Simulation summary

Task: estimate the DFT-PBEsol result for SnSi5Ge6 [P3m1] (biaxially strained by +3% in the (0001) plane).
Answer: strain energy 20.11 meV/atom and mean in-plane stress σ∥ (positive = tensile) 4.722 GPa

Task: estimate the DFT-PBE result for Mn3Te4 [R-3m] (cell parameters taken from Pt3Te4).
Answer: computed band gap Eg 0.00 eV

Q: What does PBE+U give for CsSrVO4 [P212121]?
A: The computed E_CBM − E_VBM over the mesh k-points only (may exceed the true Eg, taken as 0 if below 0.1 eV) is 3.94 eV.

Task: estimate the PBE+D3(BJ) result for NbF5 [I4/m] (cell parameters taken from BiF5).
Answer: computed direct gap Eg,dir 4.554 eV

Task: estimate the PBE+D3(BJ) result for SnSTe [P-6m2].
Answer: ΔEf -0.11 eV atom⁻¹

Task: estimate the MACE-MPA-0 (machine-learned potential) result for VC [P-6m2] (biaxially strained by +2% in the (0001) plane) (remark: without LO-TO splitting).
Answer: highest Γ-point phonon frequency 491 cm^-1

Q: What does DFT (LDA) give for In4PO4I [C2/m]?
A: The DOS within ~0.2 eV of EF is 0.358 states/eV per atom.

Q: What does MACE-MPA-0 (machine-learned potential) give for MnFePt2 [Pmmm] (remark: not the ground state)?
A: The volume per atom is 14.4 Å³ per atom.

Task: estimate the rigid-ion Morse (force field) result for SnSi2O6 [C2] (remark: doubtful: it relaxed to a cell whose proportions differ from the given one's by over 8%).
Answer: volume per atom 14.8 Å³ per atom

Q: What does DFT-PBE give for Mo4CoNi [R-3m] (under 1.5 GPa pressure)?
A: The DOS within ~0.2 eV of EF is 1.273 states/eV per atom.

Task: estimate the DFT-PBE result for ordered Al1.5Ga0.5O3 [R32] (ordered, space group R32, 39% unlike pairs).
Answer: ΔEf -2.68 eV atom⁻¹

Q: What does DFT-PBEsol give for Ge7C [Amm2]?
A: The volume per atom is 19.9 Å³ per atom.

Task: estimate the DFT-PBE result for PtNiCu2Al4 [Pmmm] (biaxially strained by +1% in the (001) plane).
Answer: volume per atom 13.5 Å³ per atom

Q: What does DFT-PBEsol give for Pd5Al3 [Pbam]?
A: The DOS within ~0.4 eV of EF is 0.310 states/eV per atom.

Q: What does DFT-PBEsol give for TaNbCN [P3m1] (biaxially strained by -3.6% in the (10-10) plane)?
A: The cell length c is 5.647 Å, the calculated density is 9.502 g cm⁻³, the average distance from each atom to its closest neighbor is 2.009 Å, the minimum first-shell distance around N is 2.017 Å, the longest N bond length in the first coordination shell is 2.075 Å and the out-of-plane strain normal to (10-10) is 5.994 %.

Task: estimate the MACE-MPA-0 (machine-learned potential) result for Fe2Pt3Ni3 [C2/m].
Answer: ΔEf -0.10 eV atom⁻¹

Q: What does PET-MAD-S 1.6 (machine-learned potential) give for TaMoC2 [P4/mmm]?
A: The lowest zone-centre optic mode frequency (negative when imaginary) is -131.9 cm^-1.

Q: What does DFT-PBE give for La2ZnTi3O10 [I-4m2] (biaxially strained by +1% in the (001) plane)?
A: The volume per atom is 12.7 Å³ per atom.

Q: What does DFT (LDA) give for Ti2Ga [P63/mmc] (under 7.5 GPa pressure)?
A: The DOS within ~0.2 eV of EF is 1.054 states/eV per atom.

Task: estimate the SevenNet-0 (machine-learned potential) result for LiGa2 [P6/mmm].
Answer: ΔEf -0.28 eV atom⁻¹

Task: estimate the DFT-PBEsol result for Hf2Zr2NbN5 [Cm].
Answer: volume per atom 11.4 Å³ per atom

Task: estimate the DFT-r2SCAN result for Hf3V3C4 [P3m1].
Answer: volume per atom 12.8 Å³ per atom

Q: What does DFT-PBEsol give for wolframite-type GaTaO4?
A: The static εr is 22.1.

Q: What does rVV10 give for CoPbH3 [Cmcm] (under 3 GPa pressure)?
A: The DOS within ~0.2 eV of EF is 0.420 states/eV per atom.

Task: estimate the PBE+D3(BJ) result for ordered MoS1.75Se0.25 [P3m1] (under 3 GPa pressure).
Answer: a-axis length 3.137 Å, cell length c 23.57 Å, calculated density 5.681 g cm⁻³, average distance from each atom to its closest neighbor 2.400 Å, minimum first-shell distance around Mo 2.383 Å and longest Mo bond length in the first coordination shell 2.506 Å

Measurements on HfC (fcc, Fm-3m) find a formation enthalpy of -209.7 kJ/mol.
Q: What does vdW-DF2 give for HfC [P63mc] (remark: doubtful: it includes the strain energy of another functional's geometry)?
A: The ΔEf is -0.63 eV atom⁻¹.

Q: What does DFT-PBE give for ZrMoO5 [Pm] (+1% biaxial strain in the (010) plane) (remark: doubtful: the k-points may have missed a band edge, or a crossing of bands)?
A: The conduction-band effective mass is 0.72 m0.

Q: What does DFT-PBEsol give for HfZrO4 [P-4m2]?
A: The lowest zone-centre optic mode frequency (negative when imaginary) is 98.36 cm^-1, the ⟨ε∞⟩ is 5.365, the directionally averaged long-wavelength refractive index is 2.316 and the ne − no is -0.115.

Task: estimate the DFT (LDA) result for ZrMoN2 [P-6m2].
Answer: DOS within ~0.2 eV of EF 0.438 states/eV per atom and average vF 2.442 10⁵ m/s

Q: What does DFT-PBEsol give for Al5GaN6 [P31m] (-1.5% axial strain in the [0001] direction)?
A: The lowest zone-centre optic mode frequency (negative when imaginary) is 204.5 cm^-1, the ⟨ε∞⟩ is 4.722, the directionally averaged long-wavelength refractive index is 2.173 and the ne − no is 0.041.

Task: estimate the DFT (LDA) result for PdFe [Pm-3m] (remark: not the ground state).
Answer: ΔEf 0.16 eV atom⁻¹

Task: estimate the DFT-PBEsol result for Si6GeSn5 [P3m1] (-3% biaxial strain in the (0001) plane).
Answer: computed band gap Eg 0.00 eV